Simulation summary

Compound	Case	Functional	Remark	⁶⁷Zn NMR quadrupolar coupling parameter C_Q [MHz]
amorphous InGaZnO4 of low density (4.75 g/cm³)	Zn atom (bonded to 3 O; to 4 O without the defect; 1.83 Å from the defect) at an O vacancy (charge 0; the missing O was bonded to 1 In, 1 Ga and 1 Zn; nearest metals In at 1.6 Å, Ga at 1.7 Å, Zn at 1.8 Å, In at 3.7 Å and Zn at 4.0 Å)	LAK on r²SCAN geometries	such values missed their lab check; a learned potential made the glass	-17.9